DFT results

At the DFT (PBEsol) level, K2NaLaF6 (space group P4/mbm) shows an average electron effective mass of 0.62 m_e.

At the rev-vdW-DF2 level, C22H18O2 (space group P-1) (at 2 GPa) (remark: doubtful) shows an average electron effective mass of 4.90 m_e.

At the DFT (PBEsol) level, Hg3Mg5S7Se (space group P3m1) (under biaxial strain of -2% in the (0001) plane) shows an average electron effective mass of 0.15 m_e.

At the DFT (r2SCAN) level, Lu3CuSiSe7 (space group P63) shows an average electron effective mass of 0.40 m_e.

At the DFT (r2SCAN) level, Cs2InCrBr6 (space group Fm-3m) (remark: not the ground state) shows an average electron effective mass of 0.47 m_e.

At the HSE06+D3(BJ) level, C3H7NO2Se (space group P212121) (with the lattice vectors of C3H7NO2S) shows an average electron effective mass of 1.93 m_e.

At the HSE06+D3 level, C24H14N2O2Se2 (space group P21/c) (remark: doubtful: two programs disagree under rVV10) shows an average electron effective mass of 4.54 m_e.

At the DFT (PBEsol) level, AlPTe2Se2 (space group P1) shows an average electron effective mass of 0.56 m_e.